| compound | symmetry | method | remark | energy of mixing from RuSi and RuGe in the P213 structure [meV/atom] |
|---|---|---|---|---|
| Ru4Si3Ge | R3 | PBE0 | doubtful: it includes the strain energy of another functional's geometry | 10.79 |
| Ru2SiGe | P21 | GGA-PBEsol | - | 13.37 |
| Ru8SiGe7 | R3 | HSE | - | 5.601 |